Simulation summary

We ran r2SCAN+rVV10 on a rearranged form of bare β-Si3N4(0001), after adsorbing 1.3 HF per nm² (1.50 nm² cell) (remark: from a provisional projection) and found that its mean ICOHP of the intact back bonds to Si before the modification (surface N bonded to 1 H of the added atoms) is -10.50 eV and its mean ICOHP of the intact back bonds to Si after the modification (surface N bonded to 1 H of the added atoms) is -8.39 eV.

When 3.7 HCl nm⁻² on initially bare 4H-SiC(11-20) (1.07 nm² supercell) is calculated with r2SCAN+rVV10 (remark: from a provisional projection), the mean ICOHP of the intact back bonds to Si before the modification (surface C bonded to 1 H of the added atoms) is -8.53 eV and the mean ICOHP of the intact back bonds to Si after the modification (surface C bonded to 1 H of the added atoms) is -7.32 eV.